Simulation summary

r2SCAN meta-GGA gives ordered CuHf0.125Ti1.875O5 (P1, #1) a ΔEf of -2.64 eV/atom.
GGA-PBEsol gives Hf5NiSn3 (P6_3/mcm, #193) a ΔEf of -0.48 eV/atom.